Calculated properties

Crystal & Space group & Case & Theory & DOS near E$_{F}$ (about ±0.2 eV) [states/eV per atom] \\
\hline
ordered Sn$_{0.3}$Ge$_{0.4}$Si$_{0.3}$ & Cm & - & DFT-PBEsol & 0.074 \\
V$_{2}$GeO & Cmmm & at 4 GPa & DFT-PBEsol & 0.674 \\